Calculated properties

We ran r2SCAN on the (110) surface plane of Heusler YAu2In (Fm-3m) (7.3 Å film) and found that its specific surface energy is 1.0 J/m2.
When the (110) surface plane of MoRu2Ni2 (I4mm) (5.5 Å film) is calculated with r2SCAN, the specific surface energy is 2.7 J/m2.
We ran r2SCAN on the (110) surface plane of TiTa2Ru4Al (P4/mmm) (10.9 Å film) and found that its specific surface energy is 2.4 J/m2.
We ran PBEsol on the (110) surface plane of Ca3SnSe4 (P4/mmm) (5.9 Å film) and found that its specific surface energy is 0.4 J/m2.
We ran r²SCAN+rVV10 on the (010) surface plane of ordered Sn0.4Si0.2Ge0.4 (C2/m) (3.8 Å film) (remark: doubtful: it includes the strain energy of another functional's geometry) and found that its specific surface energy is 0.6 J/m2.
When the (110) surface of RuCo4Al5 (P4/mmm) (8.1 Å film) is calculated with PET-OMat-S (machine-learned potential), the specific surface energy is 2.1 J/m2.
When the (10-10) surface plane of Hf2CuZn6 (P-3m1) (9.2 Å film) is calculated with HSE12s (remark: doubtful: it includes the strain energy of another functional's geometry), the specific surface energy is 1.4 J/m2.
When the (010) surface of YWN3 (C2/m) (5.3 Å film) is calculated with PBEsol, the specific surface energy is 1.6 J/m2.
When the (11-20) surface plane of ordered Hf1.5Zr0.5BiAs (P3m1) (7.8 Å film) is calculated with HSE06 (remark: doubtful: it includes the strain energy of another functional's geometry), the specific surface energy is 1.4 J/m2.
We ran PBEsol on the (010) surface plane of CrPdAs (Pnma) (3.8 Å film) and found that its specific surface energy is 1.3 J/m2.
We ran LDA on the (001) surface plane of CdSe (P42/mnm) (4.3 Å film) (remark: doubtful: it includes the strain energy of another functional's geometry) and found that its specific surface energy is 0.4 J/m2.
We ran LDA on the (001) surface plane of CrB-type YSi (Cmcm) (11.4 Å film) (remark: doubtful: it includes the strain energy of another functional's geometry) and found that its specific surface energy is 1.5 J/m2.
We ran PET-OMat-S (machine-learned potential) on the (101) surface plane of ThAsS (P4/nmm) (14.3 Å film) and found that its specific surface energy is 0.8 J/m2.
When the (110) surface of AgHS (Ama2) (10.8 Å film) is calculated with LDA (remark: doubtful: it includes the strain energy of another functional's geometry), the specific surface energy is 0.3 J/m2.
We ran HSE06 on the (100) surface plane of ZrAu3 (Pmmn) (12.0 Å film) (remark: doubtful: it includes the strain energy of another functional's geometry) and found that its specific surface energy is 1.4 J/m2.
We ran optB88-vdW on the (101) surface plane of Ti4SiBi2 (I4/mcm) (4.4 Å film) (remark: doubtful: it includes the strain energy of another functional's geometry) and found that its specific surface energy is 1.4 J/m2.
When the (101) surface plane of BeAg2I4 (I-42m) (16.7 Å film) is calculated with r²SCAN+D4+SOC (remark: doubtful: it includes the strain energy of another functional's geometry), the specific surface energy is 0.2 J/m2.
When the (11-20) surface plane of BaCa2Mg2In2 (R-3m) (7.6 Å film) is calculated with r2SCAN, the specific surface energy is 0.7 J/m2.
We ran r2SCAN on the (001) surface plane of Fe2Pt (I41/amd) (22.6 Å film) and found that its specific surface energy is 2.0 J/m2.
When the (010) surface of Mg4CuIn (C2/c) (12.4 Å film) is calculated with r2SCAN, the specific surface energy is 0.6 J/m2.
When the (100) surface plane of MgCuZn2Se4 (I-42m) (8.4 Å film) is calculated with r²SCAN+D3(BJ) (remark: doubtful: it includes the strain energy of another functional's geometry), the specific surface energy is 1.1 J/m2.
We ran HSE06 on the (100) surface plane of YNbSi (P4/nmm) (13.9 Å film) (remark: doubtful: it includes the strain energy of another functional's geometry) and found that its specific surface energy is 1.9 J/m2.
When the (100) surface of Y3Fe2B2N3 (I4/mmm) (5.1 Å film) is calculated with PBEsol, the specific surface energy is 2.5 J/m2.
When the (101) surface of Sc2BiO2 (I4/mmm) (10.5 Å film) is calculated with r2SCAN, the specific surface energy is 1.0 J/m2.
When the (100) surface plane of CaYSe2F (P4/nmm) (7.9 Å film) is calculated with PET-MAD-S 1.6 (machine-learned potential), the specific surface energy is 0.7 J/m2.
We ran SevenNet-0 (machine-learned potential) on the (100) surface plane of Ba2InO3Cl (P4/nmm) (6.3 Å film) and found that its specific surface energy is 0.7 J/m2.
We ran HSE06 on the (100) surface plane of W2RuNi (I4/mmm) (3.8 Å film) (remark: doubtful: it includes the strain energy of another functional's geometry) and found that its specific surface energy is 3.2 J/m2.
When the (11-20) surface plane of BaTlAs (P3m1) (9.2 Å film) is calculated with PBEsol, the specific surface energy is 0.5 J/m2.
We ran r²SCAN+rVV10 on the (110) surface plane of V4Cr5 (I4/mmm) (18.3 Å film) and found that its specific surface energy is 3.4 J/m2.
We ran HSE06 on the (111) surface plane of Zr3Sn (Pm-3m) (15.3 Å film) (remark: doubtful: it includes the strain energy of another functional's geometry) and found that its specific surface energy is 1.5 J/m2.
When the (100) surface plane of LaSc2Al2 (P4/mbm) (12.8 Å film) is calculated with SevenNet-l3i5 (machine-learned potential), the specific surface energy is 1.1 J/m2.
When the (100) surface of Ba3GeO (Pnma) (11.3 Å film) is calculated with HSE06 (remark: doubtful: it includes the strain energy of another functional's geometry), the specific surface energy is 0.4 J/m2.